First-principles data

1. SnSi3 [Pmn21]: DFT (LDA) average volume per atom 22.5 Å3/atom
2. rutile HfO2 [P42/mnm]: DFT (r2SCAN) electron effective mass m* 0.77 m_0